| Crystal | Space group | Method | Result |
|---|---|---|---|
| CeNiPuO6 | P-31c, trigonal | r2SCAN+U shifted to the HSE06 gap | static refractive index n(0) 2.39; electronic part of the relative permittivity (ε_el) 5.72; real part of the complex refractive index at 589 nm 2.60; zero-frequency electronic birefringence Δn(0) 0.087; Δn at 589 nm 0.122; threshold energy for direct absorption of 1 per micrometer 2.40 eV |
| Rb3FeS3 | Cmce | r2SCAN+rVV10 shifted to the HSE06 gap | static refractive index n(0) 1.98; electronic part of the relative permittivity (ε_el) 3.92; real part of the complex refractive index at 589 nm 2.10; zero-frequency electronic birefringence Δn(0) 0.105; Δn at 589 nm 0.150; Abbe coefficient 8.1 |
| Mn2IrS6 | P-1 | r2SCAN+rVV10 shifted to the HSE06 gap | static refractive index n(0) 3.84; electronic part of the relative permittivity (ε_el) 14.7; real part of the complex refractive index at 589 nm 4.02; zero-frequency electronic birefringence Δn(0) 1.185; Δn at 589 nm 1.093; threshold energy for direct absorption of 1 per micrometer 0.72 eV |
| CsScF4 | Cmcm | r2SCAN shifted to the HSE06 gap | static refractive index n(0) 1.46; electronic part of the relative permittivity (ε_el) 2.13; real part of the complex refractive index at 589 nm 1.47; zero-frequency electronic birefringence Δn(0) 0.029; Δn at 589 nm 0.030; Abbe coefficient 82 |
| RaSbO2At | Cmcm, orthorhombic | r2SCAN shifted to the HSE06 gap+SOC | static refractive index n(0) 2.15; electronic part of the relative permittivity (ε_el) 4.63; real part of the complex refractive index at 589 nm 2.25; zero-frequency electronic birefringence Δn(0) 0.071; Δn at 589 nm 0.067; Abbe coefficient 15 |
| Tl3PuSb2S6 | P-1, triclinic | r2SCAN+rVV10 shifted to the HSE06 gap | static refractive index n(0) 2.97; electronic part of the relative permittivity (ε_el) 8.82; real part of the complex refractive index at 589 nm 3.34; zero-frequency electronic birefringence Δn(0) 0.096; Δn at 589 nm 0.158; threshold energy for direct absorption of 1 per micrometer 2.23 eV |
| Na2AgPbCl8 | P-1, triclinic | r2SCAN+rVV10 shifted to the HSE06 gap | static refractive index n(0) 2.05; electronic part of the relative permittivity (ε_el) 4.21; real part of the complex refractive index at 589 nm 2.05; zero-frequency electronic birefringence Δn(0) 0.439; Δn at 589 nm 0.494; threshold energy for direct absorption of 1 per micrometer 1.69 eV |
| EuY(BO3)2 | R-3, rhombohedral | r2SCAN shifted to the HSE06 gap | static refractive index n(0) 1.77; electronic part of the relative permittivity (ε_el) 3.14; real part of the complex refractive index at 589 nm 1.82; zero-frequency electronic birefringence Δn(0) 0.107; Δn at 589 nm 0.139; Abbe coefficient 17 |
| Cs2PbCe2Se6 | C2/m, monoclinic | r2SCAN+rVV10 shifted to the HSE06 gap | static refractive index n(0) 2.48; electronic part of the relative permittivity (ε_el) 6.17; real part of the complex refractive index at 589 nm 3.09; zero-frequency electronic birefringence Δn(0) 0.324; Δn at 589 nm 0.852; threshold energy for direct absorption of 1 per micrometer 1.84 eV |
| C7H6Cl2OS | P212121, orthorhombic | r2SCAN+rVV10 shifted to the HSE06 gap | static refractive index n(0) 1.79; electronic part of the relative permittivity (ε_el) 3.20; real part of the complex refractive index at 589 nm 1.83; zero-frequency electronic birefringence Δn(0) 0.127; Δn at 589 nm 0.142; Abbe coefficient 25 |
| Ca2PbMgBr8 | P2/m, monoclinic | r2SCAN shifted to the HSE06 gap+SOC | static refractive index n(0) 1.93; electronic part of the relative permittivity (ε_el) 3.73; real part of the complex refractive index at 589 nm 2.00; zero-frequency electronic birefringence Δn(0) 0.071; Δn at 589 nm 0.082; Abbe coefficient 19 |
| Sr5Bi3N | I4/mcm, tetragonal | r2SCAN+rVV10 shifted to the HSE06 gap | static refractive index n(0) 3.15; electronic part of the relative permittivity (ε_el) 9.89; real part of the complex refractive index at 589 nm 3.52; zero-frequency electronic birefringence Δn(0) 0.172; Δn at 589 nm 0.294; threshold energy for direct absorption of 1 per micrometer 1.09 eV |
| (BBrCl2)(BBr3) | Pm | r2SCAN+rVV10 shifted to the HSE06 gap | static refractive index n(0) 1.75; electronic part of the relative permittivity (ε_el) 3.05; real part of the complex refractive index at 589 nm 1.78; zero-frequency electronic birefringence Δn(0) 0.243; Δn at 589 nm 0.266; Abbe coefficient 34 |
| Ba4Se3S | R-3m, rhombohedral | r2SCAN+rVV10 shifted to the HSE06 gap | static refractive index n(0) 2.17; electronic part of the relative permittivity (ε_el) 4.69; real part of the complex refractive index at 589 nm 2.29; zero-frequency electronic birefringence Δn(0) 0.001; Δn at 589 nm 0.001; Abbe coefficient 11 |
| C2H8CaO6P2 | C2/c | r2SCAN+rVV10 shifted to the HSE06 gap | static refractive index n(0) 1.56; electronic part of the relative permittivity (ε_el) 2.45; real part of the complex refractive index at 589 nm 1.57; zero-frequency electronic birefringence Δn(0) 0.022; Δn at 589 nm 0.022; Abbe coefficient 76 |
| Rb6AmO6 | R-3, rhombohedral | r2SCAN shifted to the HSE06 gap | static refractive index n(0) 1.83; electronic part of the relative permittivity (ε_el) 3.34; real part of the complex refractive index at 589 nm 1.95; zero-frequency electronic birefringence Δn(0) 0.040; Δn at 589 nm 0.110; threshold energy for direct absorption of 1 per micrometer 2.20 eV |